Calculated properties

Within PET-MAD-S 1.6 (machine-learned potential), LaAgCuIn3 [P-6m2] is found to have a lowest optical phonon at the zone centre (negative if imaginary) of 49.48 cm⁻¹.